Computed values

We ran rev-vdW-DF2 on Ta3Ru [Fm-3m] and found that its volume is 16.6 Å3/atom.
When KLiPdCl6 [P312, trigonal] is calculated with PET-OMat-S (machine-learned potential), the Voigt–Reuss–Hill shear modulus is 6.62 GPa, the modulus of elasticity (Hill average) is 17.16 GPa, the elastic stiffness c11 is 26.75 GPa, the elastic stiffness c12 is 10.31 GPa, the elastic stiffness c13 is 8.80 GPa and the elastic stiffness c33 is 18.85 GPa.
We ran rVV10 on SbTe2 [C2/m] (remark: doubtful: the gap is so narrow that the bands may be crossed or inverted) and found that its calculated band-gap energy is 0.11 eV.
We ran HSE06 hybrid DFT on Ni2CuAl [Pmmm, orthorhombic] and found that its volume is 11.4 Å3/atom.
We ran PET-MAD-S 1.6+D3(BJ) (machine-learned potential) on Ca2H2BrI [P4mm] and found that its Voigt–Reuss–Hill shear modulus is 21.83 GPa, its modulus of elasticity (Hill average) is 53.18 GPa, its elastic stiffness c11 is 81.66 GPa, its elastic stiffness c12 is 11.97 GPa, its elastic stiffness c13 is 20.16 GPa and its elastic stiffness c33 is 34.15 GPa.
We ran GGA-PBEsol on Lu4SiGe3O14 [R-3m, rhombohedral] and found that its me* is 0.34 mₑ.
When Hf3TiN3 [R3m, rhombohedral] is calculated with r2SCAN meta-GGA, the lowest ω_opt(Γ) (< 0 if imaginary) is 44.39 cm-1.
When MnGa [Cmcm, orthorhombic] is calculated with HISS, the calculated band-gap energy is 0.00 eV.
We ran GGA-PBEsol on NiAs-type BaO [P63/mmc] (-2% biaxial strain in the (10-10) plane) and found that its elastic strain energy is 7.069 meV/atom and its average in-plane stress (tensile positive) is -2.766 GPa.
We ran MACE-MPA-0 (machine-learned potential) on Ca4Nb2O9 [P6_3/m, hexagonal] and found that its volume is 14.4 Å3/atom.
When Ca2HfVSb4 [P2/m, monoclinic] (same cell size and shape as Ca2HfZrSb4) is calculated with r2SCAN meta-GGA (remark: without LO-TO splitting), the top zone-centre optical mode is 188 cm-1.
We ran r2SCAN meta-GGA on InGa5P5Sb [P3m1] (+2.4% biaxial strain in the (0001) plane) (remark: without LO-TO splitting) and found that its top zone-centre optical mode is 368 cm-1.
When ordered Mg0.5Hg0.5O [C2/c, monoclinic] is calculated with GGA-PBEsol, the E_form is -1.55 eV atom⁻¹.
When SrCa2P2 [P-3m1, trigonal] is calculated with r2SCAN meta-GGA (remark: without LO-TO splitting), the top zone-centre optical mode is 266 cm-1.
We ran PBEsol+DMFT on WTiS2Se2 [P3m1, trigonal] and found that its largest local d moment surviving at long times in the paramagnet is 0.075 μ_B, its largest instantaneous d-electron local moment is 1.484 μ_B and its quasiparticle mass enhancement is 1.083.
When alpha-As2Te3 [C2/m] (+1% biaxial strain in the (001) plane) is calculated with PET-MAD-S 1.6+D3(BJ) (machine-learned potential), the elastic strain energy is 0.751 meV/atom and the average in-plane stress (tensile positive) is 0.409 GPa.